Computed values

compound; space group; theory; remark; result
TmSc₃(BO₃)₄; P-1; r2SCAN shifted to the HSE06 gap; 4f levels left out; "lowest photon energy with direct absorption coefficient α_dir ≥ 1 μm⁻¹ 6.41 eV; calculated absorption onset relative to the band gap 0.11 eV; lowest photon energy with direct absorption coefficient α_dir ≥ 10 μm⁻¹ 6.86 eV; α at 589 nm (direct transitions only) 0.00 per μm; ideal solar cell efficiency for a 0.5 μm thick absorber with direct absorption only 0.0 %"
CdSbAsO₆; P-31c; r2SCAN meta-GGA; -; volume per atom 11.9 Å3/atom